First-principles data

r2SCAN with HSE06's shift run on amorphous (Hf0.76Ti0.24)O2 (remark: a learned potential made the glass) finished: calculated E_Tauc = 4.33 eV, n at 633 nm = 2.163